DFT results

rev-vdW-DF2 predicts that PH adsorbed on the Al/Ir-terminated IrAl(110) surface (remark: this method missed its lab check) has a formation energy (against PH3(g) and H2(g)) of -1.46 eV. a mean-field microkinetic model on RPBE//rev-vdW-DF2 (worse than guessing on published processes) predicts that TiAl growth by thermal ALD from TiI4 followed by Al(CH3)3 and finally H2 on a γ-TiAl(110) substrate with Al termination (doses: 10 Pa for 2 s then 100 Pa for 10 s then 100 Pa for 10 s, with 5 s purges) (remark: this model missed its lab check; saturation is unsure, as dense layers rebuild the surface; no growth of TiAl, with solid TiC favoured; that may be false, as this functional puts deposition too far uphill; not yet steady) has a net Al growth per cycle (200 °C) of 0.069 atoms/nm² and a net Ti growth per cycle (200 °C) of 0.00 atoms/nm². DFT-r2SCAN predicts that the (N_O–N_O) defect complex in bixbyite In2O3 (energetically preferred configuration in each charge state) (remark: not checked against measurements) has a transition level above valence band (+3/+2) of 0.86 eV, a pressure coefficient of the transition level's height above the valence band (+3/+2) of -41 meV/GPa and a pressure coefficient of the transition level's depth below the conduction band (+3/+2) of 75 meV/GPa. transition-state theory on ωB97M-V//r2SCAN+rVV10 gives the reaction O-H* + Hf(OtBu)4 → O-Hf(OtBu)3* + tBuOH (Hf(OtBu)4 = tetrakis(tert-butoxo)hafnium) at a full inhibitor layer of bis(dimethylamino)dimethylsilane (bound by SiMe2(NMe2)2 + H* → SiC4H12N* + C2H7N; 2.1 per nm²), less one molecule per cell, on amorphous SiO2 with 4.1 OH per nm² (1.45 nm² cell, gas at 10 Pa) (remark: not checked against measurements; one patch of a glass that a learned potential made; the reference layer relaxed to a lower form; the slab has a lower form; with estimated vibrations) a log10 of the reverse rate constant in s⁻¹ (250 °C) of 8.1, a Arrhenius activation energy of desorption of the gaseous product (250 °C) of 0.36 eV, a log10 of the rate constant of desorption of the gaseous product in s⁻¹ (250 °C) of 11.0 and a log10 of the reaction probability per collision (250 °C) of -2.6. DFT-r2SCAN predicts that an O atom (neighbours Zn at 1.94 Å (which has 4 O), Ga at 2.06 Å (5 O), Zn at 2.12 Å (5 O), In at 2.30 Å (5 O); 3.25 Å from the defect) at an O vacancy (charge 0; the missing O was bonded to 3 In and 1 Zn; nearest metals In at 1.8 Å, Zn at 1.8 Å, In at 2.5 Å, In at 3.1 Å and Zn at 3.6 Å) in a-In–Ga–Zn–O with cation ratio In:Ga:Zn = 4:2:3 (remark: such values missed their lab check; a learned potential made the glass) has a quadrupole coupling C_Q of ¹⁷O of -2.29 MHz and a field-gradient asymmetry η of 0.38. PBEsol + Boltzmann transport with a constant mean free path gives LaIrGe3 (I4mm) (r2SCAN structure) (remark: not checked against measurements) a transverse orbital magnetoresistance Δρ/ρ (averaged over three axes, with field times mean free path at 100 T nm) of 0.99 %, a transverse orbital magnetoresistance Δρ/ρ (averaged over three axes, with field times mean free path at 1000 T nm) of 31 %, a longitudinal orbital magnetoresistance Δρ/ρ (averaged over three axes, with field times mean free path at 100 T nm) of 0.49 % and a longitudinal orbital magnetoresistance Δρ/ρ (averaged over three axes, with field times mean free path at 1000 T nm) of 13 %. ωB97M-V//ωB97X-D3(BJ) predicts that the gas-phase dissociative ionization e⁻ + ZnEt(NHtBu) → ZnEt + NHtBu⁺ (rearranged) + 2 e⁻ (remark: not checked against measurements) has a thermochemical threshold energy at 0 K of 8.24 eV. r2SCAN+rVV10 on rev-vdW-DF2 geometries gives an ordered monolayer of the thiol C10H5F17S (R-SH → RS* + ½ H2, R = 1H,1H,2H,2H-perfluorodecyl) on bare (110)-oriented tantalum surface (coverage 3.72 molecules nm⁻², 2 per surface cell) (remark: this kind of calculation missed its lab check; such changes were mostly too negative) a change in work function on coating of -0.34 eV. DFT-r2SCAN predicts that an O atom (bonded to 2 Ga and 2 Zn; to 2 Ga and 1 Zn without the defect; 3.65 Å from the defect) at interstitial H (charge -1; as a hydroxyl; nearest metals Zn at 2.4 Å, Zn at 2.4 Å, Zn at 2.5 Å, In at 2.7 Å and Ga at 2.8 Å) in amorphous InGaZnO4 (a-InGaZnO4) (remark: not checked against measurements; a learned potential made the glass; metals trap two of the electrons, and in HSE06 such forms are almost never as stable as charge +1; includes a lasting rearrangement of the glass; without the cell's charged background, about 0.2 eV higher per unit of positive charge; with the core hole its sign may differ) has an initial-state O 1s binding-energy shift (relative to its element's mean in the defect-free film) of 0.15 eV and an initial-state O 1s binding-energy shift (relative to the same atom without the defect) of 0.10 eV. B2GP-PLYP-D3(BJ)//ωB97X-D3(BJ) predicts that the gas-phase dissociative electron attachment e⁻ + GaCl2(OSiH3) → GaCl(OSiH3)⁻ + Cl (remark: not checked against measurements) has a thermochemical threshold energy at 0 K of 1.23 eV. r2SCAN on HSE06 geometries predicts that O on N's site next to interstitial O in beta-Si3N4 (P63/m) (charge 0, spin 1/2, on the N site with 3 Si at a mean 1.73 Å, about Cs symmetry, nucleus: O with 2 Si at 1.65 Å, part of the defect, 4.56 Å from the atom with the most spin) has a quadrupole coupling eQVzz/h of ¹⁷O of -5.41 MHz and a net spin on the atom (in its Voronoi cell) of 0.000 electrons. ωB97X-D3(BJ) gives the transition state of the gas-phase silylation SiHCl3 + Si2H6 → SiH3SiHCl2 + SiH3Cl (singlet path) a Si-Cl distance (breaking bond) of 2.34 Å, a Si-Cl Mayer bond order (breaking bond) of 0.64, a Si-Si distance (breaking bond) of 2.49 Å, a Si-Si Mayer bond order (breaking bond) of 0.54, a Si-Si distance (forming bond) of 2.53 Å and a Si-Si Mayer bond order (forming bond) of 0.54. r2SCAN+rVV10 predicts that the reaction Mg(C5H5)2(g) + NH2* → NH(MgC5H5)* + C5H6(g) (exchange with a surface group; the two bonds swap partners) at a surface Ga atom on H/Al0.25Ga0.75N(0001), with the reaction site excluded from the H coverage (H-covered to 0.75 monolayer, next to an H-covered Ga, 1.04 nm² periodic surface cell) (remark: one random arrangement of the alloy; the saddle covers only a later part of the step; the surface rearranged as it relaxed) has a Mg-N distance at the transition state (a bond that the reaction forms) of 2.01 Å, a C-H distance at the transition state (a bond that the reaction forms) of 1.25 Å, a Mg-C distance at the transition state (a bond that the reaction breaks, shortest of 5) of 3.24 Å, a Mg-C distance at the transition state (a bond that the reaction breaks, longest of 5) of 4.33 Å, a N-H distance at the transition state (a bond that the reaction breaks) of 1.66 Å and a lower bound on the transition state's imaginary frequency of 599 cm-1. CCSD(T)//PBE0-D3(BJ) predicts that the gas-phase reaction AsH2(OiPr) → AsH2(OH) + propene (remark: not checked against measurements) has an activation enthalpy at 298 K (one step) of 253.5 kJ/mol. r2SCAN+rVV10 gives polar orthorhombic (Pca21) Hf0.5Zr0.5O2 with Co on 3.12% of the cation sites and compensating vacancies on 1.56% of the O sites (stress-free, one quasi-random Zr16Hf15CoO63 cell, single domain, axis 1 the long one and 3 along the polarization as counted from fluorite) (remark: not checked against measurements) an elastic constant C44 of 86 GPa, an elastic constant C55 of 85 GPa and an elastic constant C66 of 122 GPa. RPBE//rev-vdW-DF2 predicts that the reaction CHOH* → HCO* + H* on Si-terminated NiSi2(111) (remark: not checked against measurements) has a reaction energy (each species adsorbed separately) of -0.44 eV. harmonic transition-state theory on RPBE//rev-vdW-DF2 gives the decomposition of adsorbed BH2OCH(CH2N(CH3)2)(CH3) to adsorbed 1-dimethylamino-2-propoxide and adsorbed BH2 on Cu(111) (dmap: 1-dimethylamino-2-propoxide) a log10 of the backward rate constant in s⁻¹ (300 °C, per site at unit coverages) of 9.2 and a log10 of the reaction probability per collision from the gas (300 °C) of -24.3. B2GP-PLYP-D3(BJ)//ωB97X-D3(BJ) gives the gas-phase dissociative electron attachment e⁻ + GeEtCl2 → GeCl2⁻ + C2H5 (remark: not checked against measurements) a thermochemical threshold energy at 0 K of -0.25 eV. r2SCAN+rVV10 gives one W atom on free-standing monolayer 1H-WSe2 with one W vacancy (remark: not checked against measurements; the atom falls into the opening, which then holds it; leaving the opening costs more) a barrier to pass through the sheet from where it lands (from above) of 0.00 eV and a barrier to pass through the sheet from where it lands (from below) of 0.00 eV. DFT-r2SCAN gives an In atom (bonded to 6 O; 3.44 Å from the defect) at an O vacancy holding one H (charge +1; as H on metal; the missing O was bonded to 3 In and 1 Zn; nearest metals Zn at 1.7 Å, In at 2.2 Å, In at 2.5 Å, In at 2.6 Å and In at 3.4 Å) in a-In–Ga–Zn–O with cation ratio In:Ga:Zn = 3:1:2 (remark: not checked against measurements; a learned potential made the glass; includes a lasting rearrangement of the glass; without the cell's charged background, about 0.2 eV higher per unit of positive charge; with the core hole its sign may differ) an initial-state In 1s binding-energy shift (relative to its element's mean in the defect-free film) of -0.18 eV and an initial-state In 1s binding-energy shift (relative to the same atom without the defect) of -0.06 eV. ωB97M-V//ωB97X-D3(BJ) gives dissociative ionization of gaseous ZrCl4(OH2) to ZrCl4⁺ + H2O + 2e⁻ by electron impact (remark: not checked against measurements) a thermochemical threshold energy at 0 K of 11.94 eV. r2SCAN+rVV10 with PBEsol's Born charges and ε∞ predicts that Ruddlesden-Popper Sr2TiO4 ((001) film at -2% biaxial strain, space group I4/mmm, the ideal Ruddlesden-Popper cell's axes a ≤ b, single domain at 0 K and fixed strain) (remark: this method missed its lab check) has a mean static permittivity of 35.2, a static permittivity normal to the film of 21.9, a static permittivity along a of 41.8, a static permittivity along b of 41.8 and a static permittivity along c of 21.9. transition-state theory on rev-vdW-DF2//r2SCAN+rVV10 gives the reaction O-H* + Ru(EtCp)2 → O-Ru(EtCp)* + EtCpH (Ru(EtCp)2 = bis(ethylcyclopentadienyl)ruthenium) at a full inhibitor layer of bis(dimethylamino)dimethylsilane (bound by SiMe2(NMe2)2 + H* → SiC4H12N* + C2H7N; 3.1 per nm²), less one molecule per cell, on amorphous Ta2O5 with 4.7×10¹⁴ OH/cm² (1.27 nm² periodic slab, gas held at 10 Pa) (remark: not checked against measurements; one patch of a glass that a learned potential made; the slab has a lower form; with estimated vibrations) a Arrhenius activation energy of desorption of the gaseous product (250 °C) of 1.14 eV and a log10 of the rate constant of desorption of the gaseous product in s⁻¹ (250 °C) of 8.7. scalar-relativistic r2SCAN gives the O + Pb system (two neutral atoms in free space) (lowest electronic state found, head-on collision, vs. center-of-mass energy) (remark: not checked against measurements) a distance of closest approach (at 300 eV) of 0.724 Å, a distance of closest approach (at 1000 eV) of 0.507 Å and a distance of closest approach (at 3000 eV) of 0.3407 Å. ωB97X-D3(BJ) gives an intermediate in the gas-phase ligand-exchange reaction TaCl5 + BH3 → TaHCl4 + BH2Cl (in the singlet state, with the new bonds and those yet to be cleaved) an entropy at 298 K and 1 bar relative to the separated reactants of -142.9 J/(mol K), a Ta-B distance (additional bond between the two reactants) of 2.71 Å, a Ta-B Mayer bond order (additional bond between the two reactants) of 0.21 and a total Hirshfeld charge on the first reactant's atoms of 0.18 e. r2SCAN+rVV10 predicts that an unsupported 8-cation-layer (101) slab cleaved from ferroelectric o-ZrO2 (Pca21) (P ∥ c, 2 H2O(ads) per face, 37 Å² cell) (remark: not checked against measurements; it may have no barrier to the lower form; only metastable) has an effective coordination number in cation layer 1 (counted from the polarization's positive face) of 6.3, an effective coordination number in cation layer 2 (counted from the polarization's positive face) of 6.6, an effective coordination number in cation layer 3 (counted from the polarization's positive face) of 6.6, an effective coordination number in cation layer 4 (counted from the polarization's positive face) of 6.5, an effective coordination number in cation layer 5 (counted from the polarization's positive face) of 6.5 and an effective coordination number in cation layer 6 (counted from the polarization's positive face) of 6.5. ωB97M(2)//PBE0-D3(BJ) gives the gas-phase reaction SnH3(iPr) → SnH3 + iPr a bond dissociation enthalpy at 298 K of 261.6 kJ/mol. DFT-HSE06 predicts that Ni on Mo's site in free-standing monolayer 2H-MoTe2 (remark: the defect holds the carrier little better than the perfect sheet does; such values missed their lab check) has a transition level above valence band (-1/-2) of 1.67 eV, a transition level below conduction band (-1/-2) of -0.10 eV and a transition level relative to the vacuum level (-1/-2) of -3.54 eV. PBEsol on rescaled r2SCAN geometries gives a self-supporting film (orientation (110), thickness 1.72 nm) of AlPt (P213) (conduction along [1-10] at 300 K, slab of 30 atomic layers cleaved to leave Al 0.65 Å above the underlying Al/Pt plane on each face) (remark: not checked against measurements) a ballistic conductance per width (Fermi level shifted by -0.2 eV) of 7.20 G₀/nm, a ballistic conductance per width (Fermi level shifted by -0.1 eV) of 7.75 G₀/nm, a ballistic conductance per width (Fermi level shifted by +0.1 eV) of 8.13 G₀/nm and a ballistic conductance per width (Fermi level shifted by +0.2 eV) of 7.34 G₀/nm. PBE0-D3(BJ)//ωB97X-D3(BJ) gives the reactant complex of the gas-phase reaction MoOF4 + Si(OH)3(Si(OH)3) → MoO(Si(OH)3)F3 + SiF(OH)3 (singlet; second reactant: a molecular model of an oxygen vacancy, which is an Si-Si bond; surface modeled: silica) (remark: not checked against measurements) an enthalpy at 298 K relative to the separated reactants of -76.5 kJ/mol. ωB97X-D3(BJ) predicts that the prereaction complex for the ligand exchange MoO2Br2(g) + BH3(g) → MoH(O)2Br(g) + BH2Br(g) (calculated as a singlet) has a Mo-Br distance (bond that the reaction breaks) of 2.43 Å, a Mo-Br Mayer bond order (bond that the reaction breaks) of 1.09, a B-H distance (bond that the reaction breaks) of 1.39 Å, a B-H Mayer bond order (bond that the reaction breaks) of 0.41, a Mo-H distance (bond that the reaction forms) of 1.80 Å and a Mo-H Mayer bond order (bond that the reaction forms) of 0.53. rev-vdW-DF2 on r2SCAN+rVV10 geometries predicts that the reaction P=O + NH3 → P(NH2)-OH of one molecule with one P=O bond in phosphosilicate glass (PSG) with P:Si = 1:8 (Si32P4O74 model) (at one typical double bond, 1.46 Å long, between O bonded to 1 P in all and the attacked P, whose O ligands lie at 1.46, 1.55, 1.57 and 1.57 Å) (remark: barely checked against measurements; the glass is a bond-switching model; probably about 0.2 eV too low, to judge by coupled cluster on molecules) has a transition-state energy (relative to the free gas and the empty glass) of 1.32 eV.